Computed values

[DD-r²SCAN + one-dimensional multiphonon theory with HSE06 coupling] β-silicon nitride, Ge substituting for N (Ge_N), 3-fold Si-coordinated N site, mean distance 1.74 Å, total magnetic moment 0 μB for q = +3 and 1 μB for q = +2, metastable configuration for q = +2 (remark: it has rearranged away from the named sites; one charge is never the lowest (negative U); the repulsion is overstated; such values missed their lab check badly, and real capture can be far faster): σ_p(T = 300 K) for direct multiphonon capture of a hole at a defect of charge +2 = 2e-22 cm²
[HSE06 on r²SCAN geometries] amorphous multicomponent oxide with In, Ga and Zn cations in a mole ratio of 4:1:1, O atom (bonded to 2 In and 1 Ga at 1.85 to 2.14 Å), quenched sample no. 2, free of defects (remark: such values missed their lab check; a learned potential made the glass): ¹⁷O QCC (C_Q) = 5.12 MHz
[PBE0-D3(BJ)//ωB97X-D3(BJ)] the gas-phase dissociative ionization e⁻ + SiMe3(NEtMe) → SiMe3⁺ + NEtMe + 2 e⁻ (remark: not checked against measurements): thermodynamic threshold energy at 0 K = 10.04 eV
[r²SCAN+rVV10] wurtzite GaN with hafnium substituted on 18.8% of cation sites and a compensating cation-vacancy concentration of 6.25% of cation sites, σ = 0, Ga36Hf9N48 SQS (one configuration), homogeneous P reversal, wurtzite → h-BN-like → inverted wurtzite (remark: this method missed its lab check; real films switch at far lower fields): forward-switching intrinsic E_c, from the steepest gradient of the energy–polarization path = 25.8 MV/cm, theoretical intrinsic coercivity from the steepest slope of the polarization-reversal path, backward = 27.7 MV/cm